Calculated properties

We ran r2SCAN on the (11-20) surface of SrAu2Ga2Sn (P-3m1) (6.8 Å film) and found that its work function φ is 3.7 eV.
When Rb3ErP2O8 (P-3m1) is calculated with r2SCAN, the formation energy from the elements is -2.9 eV atom⁻¹.
When a (10-10)-oriented surface of LiGaPb2O6 (P-31m) (4.7 Å film) is calculated with HSEsol, the calculated energy gap is 1.4 eV.
We ran PBEsol on AcOH (F-43m) and found that its formation energy from the elements is -2.2 eV atom⁻¹.
When NaAgC2 (P4/mmm) is calculated with HSE06, the formation energy from the elements is 0.4 eV atom⁻¹.
When the (001) surface of Sc2FeAl4Ge2 (I4/mmm) (9.4 Å film) is calculated with LDA (remark: doubtful: it includes the strain energy of another functional's geometry), the surface formation energy is 1.0 J m⁻².
We ran r2SCAN on Y2PdAu3Al4 (P-4m2) and found that its unit-cell edge length a is 4.283 Å and its c is 10.45 Å.
We ran MS-PBEl on a (0001)-oriented surface of Ag3Ga2 (R-3) (10.7 Å film) and found that its average DOS within approximately ±0.2 eV of the Fermi level is 0.280 states/eV per atom.
When tetragonal STO (I4/mcm) is calculated with RPA@r2SCAN, the formation energy from the elements is -3.4 eV atom⁻¹. When SrTiO3 (Pm-3m) is measured, the formation enthalpy is -1672.4 kJ/mol (298 K).
When RhCo2NiAl4 (R-3m) is calculated with r2SCAN, the calculated energy gap is 0.0 eV.
We ran HSE06 on a Mg dopant on a W site in tungsten(VI) oxide (Pbcn) (1 in 8) (remark: doubtful: the cell isn't fully relaxed) and found that its substitution energy is 8.1 eV.
We ran MACE-MPA-0 (machine-learned potential) on Ru5Co4Ni (P4/m) and found that its c44 is 180.6 GPa, its highest phonon frequency at q = 0 for the cell used in the calculation is 215.4 1/cm, its isotropic Poisson ratio (VRH) is 0.273, its longitudinal sound velocity vl (polycrystalline) is 6.482 km s⁻¹, its vt (polycrystal) is 3.624 km s⁻¹ and its θD from elastic constants is 518.8 K.
When Ta substituting for Sc (site 3 of 3) in Sc5Ti3N8 (R-3m) (1 in 10) is calculated with rMS-RPBEl, the average DOS within approximately ±0.4 eV of the Fermi level is 0.277 states/eV per atom.
We ran SOGGA on a neutral P vacancy (next to 3 Al and 1 In) in InAlPSb (R3m) (32-atom cell, from the pure elements) (remark: doubtful: it includes the strain energy of another functional's geometry) and found that its formation enthalpy is 1.7 eV.
When a neutral Te-site vacancy (site 3 of 3) in copper germanium telluride (Cc) (36-atom cell) is calculated with PBEsol, the average DOS within approximately ±0.4 eV of the Fermi level is 0.235 states/eV per atom.
When a neutral native S interstitial in Ba4Bi2S (C2/m) (28-atom cell) is calculated with SCAN+rVV10, the calculated maximum gap around the Fermi energy is 0.414 eV and the calculated occupied-unoccupied gap is 0.414 eV.
We ran PET-OMat-S (machine-learned potential) on a (110)-oriented surface of La2H5 (I41/amd) (7.8 Å film) and found that its surface formation energy is 0.7 J m⁻².
When a Re dopant on a Ti site in A15 Ti3Pt (1 in 24) is calculated with r2SCAN, the unit-cell edge length a is 5.013 Å, the mean dopant–neighbour distance over the 14 closest atoms is 2.894 Å and the relative change in mean atomic volume is -0.582 %.
When MgCdCu3Si (P63mc) is calculated with PBEsol, the energy of mixing ΔE_mix (reference states: Mg2Cu3Si and Cd2Cu3Si, both in space group P63/mmc) is -16.44 meV atom⁻¹.
We ran mBEEF on a (11-20)-oriented surface of lanthanum scandate (P-6m2) (14.8 Å film) (remark: doubtful: it includes the strain energy of another functional's geometry) and found that its surface formation energy is 1.6 J m⁻².
When Cd2Zn3S4Se (Imm2) is calculated with HISS, the calculated energy gap is 2.7 eV.
When an In dopant on a Pd site in CaPdRuGe2 (I-4m2) (1 in 5) is calculated with r2SCAN, the average DOS within approximately ±0.4 eV of the Fermi level is 0.465 states/eV per atom.
We ran MACE-MPA-0 (machine-learned potential) on calcium pyroniobate (C2/m) and found that its lowest Γ-point phonon frequency excluding acoustic modes (imaginary reported as negative) is 80.06 1/cm.
We ran HSE06 on Li substituting for Au in Ta2AuAl (Immm) (1 in 9) and found that its average DOS within approximately ±0.4 eV of the Fermi level is 0.438 states/eV per atom.